| compound | symmetry | method | conduction-band effective mass [m₀] |
|---|---|---|---|
| Zn2SeTe | Pm | DFT (r2SCAN) | 0.12 |